According to PBEsol on HSE06 geometries, C on Si's site next to In on Si's site in diamond cubic Si (space group Fd-3m) (charge 0, spin 1/2, about Cs symmetry, nucleus: Si with 4 Si at 2.34 to 2.36 Å, 3.77 Å from the atom with the most spin, mean of 2 alike) (remark: the cell is far too small for this state) has a net spin on the atom (in its Voronoi cell) of 0.011 electrons. At the PBEsol on HSE06 geometries level, Ge on Zr's site next to Nb on Zr's site in monoclinic ZrO2 (space group P21/c) (charge -2, spin 1/2, about C1 symmetry, nucleus: Nb with 7 O at 2.00 to 2.28 Å, part of the defect and with the most spin) shows a net spin on the atom (in its Voronoi cell) of 0.637 electrons. According to DD-PBE0 on HSE06 geometries, a La–La defect pair (La(Zr)–La(Zr)) in ordered Hf₀.₅Zr₀.₅O₂ (space group Pc) (polar orthorhombic phase, Hf and Zr in alternate (001) planes, charge -1, spin 1/2, about C1 symmetry, nucleus: Hf with 7 O at 2.00 to 2.36 Å, 2.08 Å from the atom with the most spin) (remark: this charge is never the stable one) has a net spin on the atom (in its Voronoi cell) of -0.011 electrons. According to r²SCAN on HSE06 geometries, W on Hf's site in HfO2 (space group Pca21) (charge -3, spin 1/2, about C1 symmetry, nucleus: Hf with 7 O at 2.06 to 2.20 Å, 3.48 Å from the atom with the most spin) (remark: the electron may be partly the host's own) has a net spin on the atom (in its Voronoi cell) of 0.004 electrons. According to r²SCAN on HSE06 geometries, a P–B defect pair (P(Si)–B(Si)) in zircon-type HfSiO₄ (charge -1, spin 1/2, about C1 symmetry, nucleus: Si with 4 O at 1.62 to 1.63 Å, 5.49 Å from the atom with the most spin) (remark: this charge is never the stable one) has a net spin on the atom (in its Voronoi cell) of 0.001 electrons. According to DFT-HSE06, Mg on Si's site next to O on C's site in 4H-SiC (space group P63mc) (4H polytype, charge +1, spin 1/2, on the hexagonal site of C and the quasi-cubic site of Si, about C1 symmetry, nucleus: Si with 4 C at 1.85 to 1.89 Å, 1.85 Å from the atom with the most spin, the higher in isotropic coupling's size of 2 such) has a net spin on the atom (in its Voronoi cell) of 0.004 electrons, a net s spin on the atom (in its PAW sphere) of -0.003 electrons, a net p spin on the atom (in its PAW sphere) of -0.005 electrons and a net d spin on the atom (in its PAW sphere) of 0.010 electrons. According to PBEsol on HSE06 geometries, Be on Ga's site next to P on N's site in wurtzite GaN (space group P63mc) (charge 0, spin 1/2, about Cs symmetry, nucleus: P with 3 Ga at 2.24 to 2.25 Å and 1 Be at 2.25 Å, part of the defect and with the most spin) has a net spin on the atom (in its Voronoi cell) of 0.377 electrons. According to r²SCAN on HSE06 geometries, a vacancy–Be defect pair (V(N)–Be(B)) in BN (space group F-43m) (charge +1, spin 1/2, about C3v symmetry, nucleus: B with 4 N at 1.55 to 1.57 Å, 2.57 Å from the atom with the most spin, mean of 3 alike, the lower in isotropic coupling's size of 2 such) has a net spin on the atom (in its Voronoi cell) of 0.003 electrons. At the r²SCAN on HSE06 geometries level, a C–Al defect pair (Cᵢ–Al(C)) in C (space group Fd-3m) (charge -2, spin 1/2, about Cs symmetry, nucleus: C with 3 C at 1.32 to 1.44 Å and 1 Al at 2.04 Å, part of the defect, 1.32 Å from the atom with the most spin) shows a net spin on the atom (in its Voronoi cell) of -0.004 electrons. At the r²SCAN on HSE06 geometries level, a vacancy–Si defect pair (V(Ga)–Si(Ga)) in zinc blende GaP (space group F-43m) (charge -1, spin 1/2, about C1 symmetry, nucleus: Si with 4 P at 2.22 to 2.30 Å, part of the defect, 4.54 Å from the atom with the most spin) shows a net spin on the atom (in its Voronoi cell) of 0.000 electrons. According to r²SCAN on HSE06 geometries, Hf substituting for Y in cubic Y₂O₃ (space group Ia-3) (charge 0, spin 1/2, on the Y site with 6 O at a mean 2.28 Å, about C1 symmetry, nucleus: Y with 6 O at 2.23 to 2.43 Å, with the most spin) has a net spin on the atom (in its Voronoi cell) of 0.163 electrons. At the r²SCAN on HSE06 geometries level, an interstitial W atom in zinc blende Si₀.₅Ge₀.₅ (space group F-43m) (an ordered alloy, charge +1, spin 1/2, about C3v symmetry, nucleus: Si with 4 Ge at 2.39 to 2.41 Å, 4.6 Å from the atom with the most spin, mean of 6 alike) (remark: sensitive to the k-mesh) shows a net spin on the atom (in its Voronoi cell) of 0.002 electrons.